* pristine Ru(0001), band of the rock of CH3 bonded to C (mixed with the twist of CH2 bonded to C and Zn; the highest in wavenumber of 4 such; one mode per cell) at the reacting site before the step ZnEt* → Zn* + Et* (earlier: ZnEt2 dissociates at its bond to Et), in-plane cell area of 1.0 nm²: r2SCAN+rVV10 share of the named motion in the band 46 %
* α-cristobalite SiO$_2$(101) slab bearing 4.9 single silanols (≡Si-OH) per square nanometer of surface, band of the rock of CH3 bonded to N (the 3rd highest in wavenumber of 3 such; 2 modes per cell) at the reacting site after the step O-H* + Mo(NtBu)2(NMe2)2 → O-Mo(NtBu)2(NMe2)* + HNMe2, in-plane cell area of 1.6 nm²: r2SCAN+rVV10 (remark: the product may have lower forms) share of the named motion in the band 64 %
* hydroxylated β-Ga$_2$O$_3$(010) surface with 5.8 terminal and 5.8 bridging OH groups per nm², band of the bend of OH bonded to two Ga (mixed with the Ga-O stretch of OH bonded to Ga; the 6th highest in wavenumber of 6 such; 2 modes per cell), in-plane cell area of 1.4 nm²: r2SCAN+rVV10 (remark: noisy force constants) share of the named motion in the band 56 %
* β-Si3N4(0001) with 6.0 NH2 and 6.0 NH per nm², band of the twist of NH2 bonded to Hf and Si (the higher in wavenumber of 2 such; one mode per cell) at the reacting site after the step N-H* + N-HfCl3* → (N)2HfCl2* + HCl (earlier: HfCl4 binds at N-H and loses Cl as HCl), 1.5 nm² cell: r2SCAN+rVV10 (remark: the product may have lower forms) share of the named motion in the band 74 %
* hydroxylated α-Al2O3(0001), with 15.3 bridging OH per nm², band of the O-C stretch of CH3 bonded to O (mixed with the rock of CH3 bonded to O; the higher in wavenumber of 2 such; one mode per cell) at the reacting site after the step O-H* + Hf(OMe)4 → O-Hf(OMe)3* + MeOH, 1.4 nm² cell: r2SCAN+rVV10 (remark: the product may have lower forms) share of the named motion in the band 61 %